When Pb4La4Ti7O24 (P3) (gap: own, wavelength: 775, thickness: 500) is calculated with r2SCAN with independent particles and r2SCANh's gap, at 775 nm, the refractive index at 775 nm (for photon energies below the direct gap) is 2.49 and the optical birefringence at λ = 775 nm (provided ħω is below the direct bandgap) is 0.103. When Li2Ag3ReO6 (C2/m) is calculated with HSE06, the calculated direct band gap is 1.49 eV, the calculated band gap with SOC is 1.47 eV, the density ρ is 6.93 g/cm^3 and the formation energy ΔEcp relative to the most competing phases is 79 meV/atom.